Simulation summary

Calculations on the Σ33 (441)[1-10] symmetric tilt grain boundary in fcc Ag with r2SCAN (remark: this method missed its lab check; a lower structure may exist; may depend on the cell's size) yield a grain boundary energy of 0.475 J/m² and a ΔV/A of 0.24 Å.
With PBEsol, we obtain for the Σ35 (513)[11-2] symmetric tilt grain boundary in fcc Cu (remark: the same calculation in r2SCAN missed its lab check) a grain boundary energy of 0.828 J/m².
With r2SCAN, we obtain for the Σ49 (9-14)[11-2] symmetric tilt grain boundary in fcc Al (remark: this method missed its lab check) a grain boundary energy of 0.703 J/m² and a ΔV/A of 0.48 Å.
Calculations on the Σ57 (445)[1-10] symmetric tilt grain boundary in fcc Ir with RPBE (remark: the same calculation in r2SCAN missed its lab check) yield a grain boundary energy of 1.299 J/m².